Simulation summary

* SrCa2(TeO3)3 in P2_1: r²SCAN (remark: signs depend on the cell's orientation) r32 (ionic) -2.51 pm/V, r22 (ionic) -1.16 pm/V, r43 (ionic) -1.11 pm/V, r63 (ionic) 0.99 pm/V, r52 (ionic) 0.57 pm/V, r61 (ionic) -0.73 pm/V
* BaPdSi in P2_13: r²SCAN TCR at 300 K 0.37 % per K, electrical resistivity at 77 K 6.1 μΩ-cm, ρ_wire (8 nm, 300 K, best of three axes) 89 μΩ-cm, current-weighted carrier mean free path ℓ (300 K) 12 nm, Drude relaxation time at 300 K 25 fs, κ_el at 300 K from the Wiedemann–Franz relation 19 W/(m K)
* Ba3Y2Cu2PtO10 in C2/m, 300 K: r²SCAN median mean free path (MFP) of heat-conducting phonons 29 nm, κ-weighted median phonon speed 2.4 km/s, median phonon scattering time for heat-carrying modes 10 ps
* CaRu2P2 in I4/mmm: r²SCAN λ_ep 0.29, percentage of the electron-phonon coupling constant λ from the three lowest branches 45 %, T_c 0.00 K, superconducting Tc from anisotropic theory 0.00 K, electronic specific heat coefficient γ including electron-phonon enhancement 3.8 mJ/(K² mol of formula units), D(E_F) including both spins 0.25 per eV per atom